We ran HSE06 + Boltzmann transport with a constant mean free path on orthorhombic AlPdCa (No. 57) (r2SCAN structure, axes c < a < b) (remark: the same calculation in r2SCAN missed its lab check; so anisotropic that a polycrystal's value can lie far from the mean) and found that its apparent Hall density at T = 295 K based on the magnitude of the average RH is 1.02 ×10²² cm⁻³ and its Hall mobility at 295 K normalized to a 1 nm mean free path is 2.87 cm²/(V s).

When orthorhombic Ga₂NiSc (No. 63) (r2SCAN structure, axes a < c < b) is calculated with r2SCAN + Boltzmann transport with a constant mean free path (remark: this method missed its lab check), the apparent Hall density at T = 295 K based on the magnitude of the average RH is 1.81 ×10²² cm⁻³ and the Hall mobility at 295 K normalized to a 1 nm mean free path is 2.22 cm²/(V s).

We ran HSE06 + Boltzmann transport with a constant mean free path on C49 TiSi2 (Cmcm) (r2SCAN structure, axes a < c < b) (remark: the same calculation in r2SCAN missed its lab check; so anisotropic that a polycrystal's value can lie far from the mean) and found that its apparent Hall density at T = 295 K based on the magnitude of the average RH is 2.02 ×10²² cm⁻³ and its Hall mobility at 295 K normalized to a 1 nm mean free path is 1.32 cm²/(V s).

We ran r2SCAN+SOC + Boltzmann transport with a constant mean free path on orthorhombic In₂PtSr (No. 63) (r2SCAN structure, axes a < c < b) (remark: the same calculation in r2SCAN missed its lab check) and found that its apparent Hall density at T = 295 K based on the magnitude of the average RH is 3.46 ×10²² cm⁻³ and its Hall mobility at 295 K normalized to a 1 nm mean free path is 0.884 cm²/(V s).

When orthorhombic HgCa₂ (No. 62) (r2SCAN structure, axes b < a < c) is calculated with r2SCAN+SOC + Boltzmann transport with a constant mean free path (remark: the same calculation in r2SCAN missed its lab check; so anisotropic that a polycrystal's value can lie far from the mean), the apparent Hall density at T = 295 K based on the magnitude of the average RH is 0.434 ×10²² cm⁻³ and the Hall mobility at 295 K normalized to a 1 nm mean free path is 5.25 cm²/(V s).

When purple plague (AuAl2) (Fm-3m) (r2SCAN structure) is calculated with r2SCAN+SOC + Boltzmann transport with a constant mean free path (remark: the same calculation in r2SCAN missed its lab check), the apparent Hall density at T = 295 K based on the magnitude of the average RH is 2.69 ×10²² cm⁻³ and the Hall mobility at 295 K normalized to a 1 nm mean free path is 2.07 cm²/(V s).

When YPt2 (Fd-3m) (r2SCAN structure) is calculated with r2SCAN+SOC + Boltzmann transport with a constant mean free path (remark: the same calculation in r2SCAN missed its lab check), the apparent Hall density at T = 295 K based on the magnitude of the average RH is 1.48 ×10²² cm⁻³ and the Hall mobility at 295 K normalized to a 1 nm mean free path is 1.76 cm²/(V s).

When tetragonal GaPd₅As (No. 123) (r2SCAN structure) is calculated with LAK + Boltzmann transport with a constant mean free path (remark: the same calculation in r2SCAN missed its lab check), the apparent Hall density at T = 295 K based on the magnitude of the average RH is 2.02 ×10²² cm⁻³ and the Hall mobility at 295 K normalized to a 1 nm mean free path is 0.900 cm²/(V s).

When hexagonal Ni₂P (r2SCAN structure) is calculated with r2SCAN + Boltzmann transport with a constant mean free path (remark: this method missed its lab check), the apparent Hall density at T = 295 K based on the magnitude of the average RH is 3.67 ×10²² cm⁻³ and the Hall mobility at 295 K normalized to a 1 nm mean free path is 1.41 cm²/(V s).

When Ni2VAl (Fm-3m) (r2SCAN structure) is calculated with HSE06 + Boltzmann transport with a constant mean free path (remark: the same calculation in r2SCAN missed its lab check; the lattice has imaginary phonons at 295 K in one or more functionals), the apparent Hall density at T = 295 K based on the magnitude of the average RH is 2.24 ×10²² cm⁻³ and the Hall mobility at 295 K normalized to a 1 nm mean free path is 2.40 cm²/(V s).

When rock-salt ZrN (r2SCAN structure) is calculated with r2SCAN + Boltzmann transport with a constant mean free path (remark: this method missed its lab check), the apparent Hall density at T = 295 K based on the magnitude of the average RH is 5.02 ×10²² cm⁻³ and the Hall mobility at 295 K normalized to a 1 nm mean free path is 1.86 cm²/(V s).

When orthorhombic In₂NiY (No. 63) (r2SCAN structure, axes a < c < b) is calculated with LAK + Boltzmann transport with a constant mean free path (remark: the same calculation in r2SCAN missed its lab check), the apparent Hall density at T = 295 K based on the magnitude of the average RH is 1.88 ×10²² cm⁻³ and the Hall mobility at 295 K normalized to a 1 nm mean free path is 1.72 cm²/(V s).

When trigonal La₂PBr₂ (No. 164) (r2SCAN structure) is calculated with LAK + Boltzmann transport with a constant mean free path (remark: the same calculation in r2SCAN missed its lab check; without dispersion, so weakly bound layers or chains may lie too far apart; so anisotropic that a polycrystal's value can lie far from the mean; numerically unsure, as it hardly conducts in one direction), the apparent Hall density at T = 295 K based on the magnitude of the average RH is 1.02 ×10²² cm⁻³.

We ran r2SCAN + Boltzmann transport with a constant mean free path on orthorhombic Sn₂La (No. 65) (r2SCAN structure, axes a < c < b) (remark: this method missed its lab check) and found that its apparent Hall density at T = 295 K based on the magnitude of the average RH is 3.19 ×10²² cm⁻³ and its Hall mobility at 295 K normalized to a 1 nm mean free path is 0.997 cm²/(V s).

When YCoGe2 (Cmcm) (r2SCAN structure, axes c < a < b) is calculated with r2SCAN+SOC + Boltzmann transport with a constant mean free path (remark: the same calculation in r2SCAN missed its lab check; so anisotropic that a polycrystal's value can lie far from the mean), the apparent Hall density at T = 295 K based on the magnitude of the average RH is 3.81 ×10²² cm⁻³ and the Hall mobility at 295 K normalized to a 1 nm mean free path is 1.20 cm²/(V s).

We ran PBEsol + Boltzmann transport with a constant mean free path on hexagonal Ta₃PbS₆ (No. 193) (r2SCAN structure) (remark: the same calculation in r2SCAN missed its lab check; so anisotropic that a polycrystal's value can lie far from the mean) and found that its apparent Hall density at T = 295 K based on the magnitude of the average RH is 0.554 ×10²² cm⁻³ and its Hall mobility at 295 K normalized to a 1 nm mean free path is 2.95 cm²/(V s).

When tetragonal CuZrGeAs (No. 129) (r2SCAN structure) is calculated with r2SCAN + Boltzmann transport with a constant mean free path (remark: this method missed its lab check; the bands' parts of the mean Hall coefficient nearly cancel, so unequal scattering could change even its sign; so anisotropic that a polycrystal's value can lie far from the mean), the apparent Hall density at T = 295 K based on the magnitude of the average RH is 0.522 ×10²² cm⁻³ and the Hall mobility at 295 K normalized to a 1 nm mean free path is 3.21 cm²/(V s).

When orthorhombic Au₂Sr (No. 74) (r2SCAN structure, axes a < b < c) is calculated with r2SCAN + Boltzmann transport with a constant mean free path (remark: this method missed its lab check), the apparent Hall density at T = 295 K based on the magnitude of the average RH is 2.06 ×10²² cm⁻³ and the Hall mobility at 295 K normalized to a 1 nm mean free path is 1.55 cm²/(V s).

We ran r2SCAN+SOC + Boltzmann transport with a constant mean free path on PtBi2 (P31m) (r2SCAN structure) (remark: the same calculation in r2SCAN missed its lab check; without dispersion, so weakly bound layers or chains may lie too far apart) and found that its apparent Hall density at T = 295 K based on the magnitude of the average RH is 0.639 ×10²² cm⁻³ and its Hall mobility at 295 K normalized to a 1 nm mean free path is 2.32 cm²/(V s).

When cubic IrBaP (No. 198) (r2SCAN structure) is calculated with r2SCAN + Boltzmann transport with a constant mean free path (remark: this method missed its lab check), the apparent Hall density at T = 295 K based on the magnitude of the average RH is 0.653 ×10²² cm⁻³ and the Hall mobility at 295 K normalized to a 1 nm mean free path is 2.51 cm²/(V s).

We ran PBEsol + Boltzmann transport with a constant mean free path on cubic Rh₂As (No. 225) (r2SCAN structure) (remark: the same calculation in r2SCAN missed its lab check) and found that its apparent Hall density at T = 295 K based on the magnitude of the average RH is 2.26 ×10²² cm⁻³ and its Hall mobility at 295 K normalized to a 1 nm mean free path is 2.67 cm²/(V s).

We ran r2SCAN + Boltzmann transport with a constant mean free path on orthorhombic FeTaP (No. 62) (r2SCAN structure, axes b < a < c) (remark: this method missed its lab check; the bands' parts of the mean Hall coefficient nearly cancel, so unequal scattering could change even its sign) and found that its apparent Hall density at T = 295 K based on the magnitude of the average RH is 1.95 ×10²² cm⁻³ and its Hall mobility at 295 K normalized to a 1 nm mean free path is 0.834 cm²/(V s).

When cubic PdMgLiSb (No. 216) (r2SCAN structure) is calculated with PBEsol + Boltzmann transport with a constant mean free path (remark: the same calculation in r2SCAN missed its lab check; the lattice has imaginary phonons at 295 K in one or more functionals), the apparent Hall density at T = 295 K based on the magnitude of the average RH is 4.03 ×10²² cm⁻³ and the Hall mobility at 295 K normalized to a 1 nm mean free path is 0.371 cm²/(V s).

We ran PBEsol + Boltzmann transport with a constant mean free path on Pd2B (Pnnm) (r2SCAN structure, axes c < a < b) (remark: the same calculation in r2SCAN missed its lab check; so anisotropic that a polycrystal's value can lie far from the mean) and found that its apparent Hall density at T = 295 K based on the magnitude of the average RH is 8.39 ×10²² cm⁻³ and its Hall mobility at 295 K normalized to a 1 nm mean free path is 0.628 cm²/(V s).